Crystal, Case, Functional, Remark, Hirshfeld magnetic moment of Mo [μB], Total spin moment M_tot [μB]
"one Mo atom on free-standing monolayer 1T-HfSe2 with two Se vacancies, one in each face and as close as they can be", at the transition state for passing through, r²SCAN+rVV10, the spin state depends on the k-mesh, 1.11, 0
"one Mo atom on free-standing pristine monolayer 1H-MoS2, at 6% biaxial tension", relaxed adsorption geometry, r²SCAN+rVV10, the spin state depends on the k-mesh, 3.51, 6